Simulation summary

AuCsC2 (P4/mmm, #123) by GGA-PBEsol -> theoretical minimum direct band gap 1.849 eV
oxygen difluoride (OF2) (I41/amd, #141) by r²SCAN -> theoretical minimum direct band gap 3.911 eV